Calculated properties

We ran rev-vdW-DF2 on the reaction CNC(CH3)NC* → CH3CNC* + CN* on Ru(10-15) (remark: this method missed its lab check) and found that its transition-state energy relative to the adsorbed reactant is 0.61 eV.